{"compound": "RuNiAl2", "space_group": "Fm-3m", "system": "neutral Ru_Ni defect, simulation box of 32 atoms", "method": "LDA (VWN)", "D(E) averaged from about 0.4 eV below to about 0.4 eV above EF [states/eV per atom]": 0.276}